| Compound | Symmetry | Theory | Result |
|---|---|---|---|
| Ti6PdCd | Pm-3 | PET-MAD-S 1.6 (machine-learned potential) | frequency of the lowest Γ-point optical mode (negative values denote imaginary frequencies) 119.6 cm⁻¹ |
| Ca2CdSe3 | Immm | SevenNet-l3i5 (machine-learned potential) | E_f -1.30 eV/atom |